Simulation summary

| Formula | Space group | System | Method | Remark | Result |
|---|---|---|---|---|---|
| monoclinic HfO2 | - | tellurium substitutional on oxygen, on the O site with 4 Hf neighbours at a mean 2.20 Å, net spin 1 μB at charge +5 and 0 μB at charge +4, in a metastable form at charge +5 | DD-r2SCAN + one-dimensional multiphonon theory with HSE06 coupling | it has rearranged away from the named sites; one charge is never the lowest (negative U); an unsure charge correction; the host also self-traps holes; the repulsion is overstated; such values missed their lab check badly, and real capture can be far faster | direct multiphonon capture cross-section at 300 K (hole capture at charge +4) 2.7e-24 cm² |
| 4H-SiC | P63mc | vacancy of Si, on the hexagonal site of Si, net spin 2 μB at charge 0 and 3 μB at charge -1, in a metastable form at charge 0 | DD-r2SCAN + one-dimensional multiphonon theory with HSE06 coupling | may be a broken-symmetry spin state; other routes probably dominate; such values missed their lab check badly, and real capture can be far faster | direct multiphonon capture cross-section at 300 K (hole capture at charge -1) 1.4e-20 cm² |